Task: estimate the HSE06@PBE result for Hg₂Zn₂S₃Se in Pmm2, #25 (uniaxial strain ε = +1.6% along [100]).
Answer: calculated lowest direct bandgap 1.152 eV

Q: What does HSE06@PBE give for Cs2Sn4Cl5Br5 in Cm (-2.4% uniaxial strain along [100])?
A: The calculated lowest direct bandgap is 3.787 eV.

Q: What does LDA (VWN) give for a free-standing 2D crystal of ordered MoS₀.₅Se₁.₅ (under an in-plane biaxial strain of +1.6%)?
A: The calculated lowest direct bandgap is 1.325 eV.

Q: What does HSE06@PBE give for AlGa₂In₂N₅ in C222₁, #20 (uniaxial strain ε = +1% along [010])?
A: The calculated lowest direct bandgap is 1.611 eV.